Li3Ni2Nb3O12 (R3) / r2SCAN / calculated minimum direct energy gap: 0.91 eV
SrBe(OH)4 (Cc) / HSE06 / calculated minimum direct energy gap: 6.55 eV